DFT results

Task: estimate the RPBE//rev-vdW-DF2 result for CH$_{3}$OH(ads) → CH$_{3}$(ads) + OH(ads) on mixed-terminated (Al/Rh) RhAl(110).
Answer: activation barrier from the adsorbed reactant 1.61 eV and energy of the transition state relative to the gas-phase reactant 1.44 eV